{"compound": "(0 1 0)-oriented ordered Zr0.5Hf0.5O2 surface", "space_group": "Pmmn", "system": "film thickness 7.1 Å", "method": "GGA-PBE", "ionization potential [eV]": 5.8}
{"compound": "(11-20)-oriented InGa4P3As2 surface", "space_group": "R3m", "system": "film thickness 4.0 Å", "method": "rev-vdW-DF2", "ionization potential [eV]": 5.4}
{"compound": "(11-20)-oriented α-GeTe surface", "space_group": "R3m", "system": "film thickness 8.3 Å", "method": "GGA-PBE", "ionization potential [eV]": 4.5}
{"compound": "CdCl2", "space_group": "R-3m", "system": "isolated sheet, 4L", "method": "PBEsol+D3", "ionization potential [eV]": 8.1}
{"compound": "In2Ga2Se3Te", "system": "isolated sheet", "method": "HSE06+D3(BJ)", "remark": "doubtful", "ionization potential [eV]": 5.7}
{"compound": "wurtzite AlN", "space_group": "P63mc", "system": "(11-20) surface, 6.2 Å film", "method": "HSE06@PBE", "ionization potential [eV]": 6.8, "experiment": "AlN (P63mc): ionisation energy = 9.5 eV (air-exposed epitaxial film, unchanged after sputter and anneal, synchrotron ARUPS)"}
{"compound": "monoclinic InSe", "space_group": "C2/m", "system": "isolated sheet, 1-layer", "method": "HSE06@PBE", "ionization potential [eV]": 5.8}
{"compound": "(1 0 0)-oriented rutile GeO2 surface", "space_group": "P42/mnm", "system": "film thickness 4.5 Å", "method": "GGA-PBE", "ionization potential [eV]": 8.6}
{"compound": "Sb2Se3", "system": "Ge substituting for Sb (6-fold site) in a sheet, 6.25% Ge", "method": "GGA-PBEsol", "ionization potential [eV]": 5.2}
{"compound": "Ga4AlAs5", "space_group": "Imm2", "system": "(100) surface, 8.1 Å film", "method": "GGA-PBEsol", "ionization potential [eV]": 5.1}
{"compound": "(0 1 0)-oriented Ga2AlN3 surface", "space_group": "Immm", "system": "film thickness 4.2 Å", "method": "LDA", "ionization potential [eV]": 4.8}
{"compound": "(3 1 1)-oriented SrH2 surface", "space_group": "Fm-3m", "system": "film thickness 10.6 Å", "method": "GGA-PBE", "ionization potential [eV]": 3.9}
{"compound": "Sb2Te3", "space_group": "R-3m", "system": "isolated sheet, 2L", "method": "r2SCAN+rVV10", "ionization potential [eV]": 4.7}
{"compound": "BN", "space_group": "P-6m2", "system": "isolated sheet, 1-layer", "method": "HSE", "ionization potential [eV]": 6.6}
{"compound": "antifluorite Rb2S", "space_group": "Fm-3m", "system": "(111) surface, 13.6 Å film", "method": "r²SCAN", "ionization potential [eV]": 3.0}
{"compound": "(1 1 0)-oriented 3C-SiC surface", "system": "H-capped slab of thickness 10.8 Å", "method": "LDA", "ionization potential [eV]": 5.2}
{"compound": "Ba2CaB2O6", "space_group": "C2/m", "system": "(100) surface, 8.4 Å film", "method": "PBE+D3(BJ)", "ionization potential [eV]": 3.8}
{"compound": "(1 0 0)-oriented ordered Hf0.5Ti0.5O2 surface", "space_group": "I-4m2", "system": "film thickness 5.8 Å", "method": "GGA-PBEsol", "ionization potential [eV]": 6.7}
{"compound": "(0 0 1)-oriented β-RuP4 surface", "space_group": "P-1", "system": "film thickness 11.6 Å", "method": "LDA", "ionization potential [eV]": 5.2}
{"compound": "YAlO3", "system": "(11-20)-oriented slab, ≈11-Å-thick layer, indices in the ordered crystal's lattice basis", "method": "HSE06@PBE", "ionization potential [eV]": 7.7}
{"compound": "skippenite (Bi2Se2Te)", "space_group": "R-3m", "system": "isolated sheet, 1-layer", "method": "PBE+D3(BJ)", "ionization potential [eV]": 5.9}
{"compound": "AlS", "system": "sheet", "method": "GGA-PBEsol", "ionization potential [eV]": 6.2}
{"compound": "CdSnO3", "space_group": "C2/m", "system": "(001) surface, 21.1 Å film", "method": "GGA-PBE", "ionization potential [eV]": 6.9}
{"compound": "ordered PbTe0.75Se0.25", "system": "isolated sheet", "method": "GGA-PBEsol", "ionization potential [eV]": 4.5}